HSE06+rVV10 on r2SCAN+rVV10 geometries gives W on free-standing pristine 1L 1H-MoS₂ under +2% biaxial strain (tensile) (remark: not checked against measurements) a barrier to pass through the sheet from where it lands of 1.92 eV.
rev-vdW-DF2 predicts that one Cs atom on a free-standing pristine TaS₂ monolayer with the trigonal prismatic 1H structure (remark: not checked against measurements) has a barrier to pass through the sheet from where it lands of 12.14 eV.
rev-vdW-DF2 on r2SCAN+rVV10 geometries predicts that individual In atom on a free-standing 1H-MoSe₂ monolayer in which O occupies one Se site of the upper Se plane (remark: not checked against measurements) has a barrier to pass through the sheet from where it lands (from above) of 5.34 eV and a barrier to pass through the sheet from where it lands (from below) of 4.86 eV.
rev-vdW-DF2 on r2SCAN+rVV10 geometries predicts that one Rh atom on free-standing monolayer 1T-PtSe2 with one Se vacancy in the upper face (remark: not checked against measurements; from below, a trap on the path costs more to leave) has a barrier to pass through the sheet from where it lands (from above) of 1.99 eV and a barrier to pass through the sheet from where it lands (from below) of 0.92 eV.
HSE06+rVV10 on r2SCAN+rVV10 geometries gives InSe monolayer, free-standing, with one top-side Se point vacancy and one Mg atom (remark: not checked against measurements; a trap on the path costs more to leave; from below, a trap on the path costs more to leave; leaving the opening costs more) a barrier to pass through the sheet from where it lands (from above) of 0.78 eV and a barrier to pass through the sheet from where it lands (from below) of 0.73 eV.
RPBE on r2SCAN+rVV10 geometries predicts that lone Cd atom on a substrate-free h-BN monolayer having a single vacancy at an N site (remark: not checked against measurements) has a barrier to pass through the sheet from where it lands (from above) of 5.27 eV and a barrier to pass through the sheet from where it lands (from below) of 5.26 eV.
rev-vdW-DF2 on r2SCAN+rVV10 geometries gives one Bi atom on free-standing graphene with a divacancy whose 4 rim atoms are replaced by O (remark: not checked against measurements; assumes that the spin changes freely) a barrier to pass through the sheet from where it lands of 1.97 eV.
RPBE on r2SCAN+rVV10 geometries gives one K atom on a defect-free, freestanding hexagonal SiO₂ bilayer (remark: not checked against measurements) a barrier to pass through the sheet from where it lands of 1.58 eV.
RPBE on r2SCAN+rVV10 geometries predicts that one Sc atom on free-standing graphene with a single C vacancy (remark: not checked against measurements; leaving the opening costs more) has a barrier to pass through the sheet from where it lands of 4.25 eV.
r2SCAN+rVV10 predicts that Pd adatom on free-standing 1H-phase MoS₂ monolayer under 6% biaxial tension with a top-face and a bottom-face S vacancy placed as close as possible (remark: not checked against measurements; leaving the opening costs more) has a barrier to pass through the sheet from where it lands of 0.12 eV.
HSE06+rVV10 on r2SCAN+rVV10 geometries predicts that one Ag atom on free-standing monolayer 1H-WSe2 with two neighbouring Se vacancies in the upper face (remark: not checked against measurements) has a barrier to pass through the sheet from where it lands (from above) of 4.60 eV and a barrier to pass through the sheet from where it lands (from below) of 2.85 eV.
r2SCAN+rVV10 predicts that lone gallium atom on a free-standing one-layer 1T-PtS₂ membrane with one missing S atom in the top face (remark: not checked against measurements; a trap on the path costs more to leave; from below, a trap on the path costs more to leave) has a barrier to pass through the sheet from where it lands (from above) of 1.31 eV and a barrier to pass through the sheet from where it lands (from below) of 0.98 eV.